| crystal | system | method | remark | O 1s binding energy (referenced to the vacuum level of the adsorbate-free surface, calibrated to one measured line) [eV] | ΔBE(O 1s) vs. the substrate peak [eV] |
|---|---|---|---|---|---|
| OH-terminated amorphous HfO₂ (6.7 OH nm⁻²) | surface O atom (bonded to H and Hf, and to Zr of the adsorbate; 1.5 Å below the adsorbate-free surface's top heavy atom) beside the adsorbed product of the step O-H* + ZrCl4 → O-ZrCl3* + HCl, adsorbed at an areal density of 0.84/nm² | HSE06 ΔSCF on r2SCAN+rVV10 geometries | its lab check passed, but had no case like this; one small patch, and a learned potential made the glass; the product may have lower forms | 536.56 | 2.21 |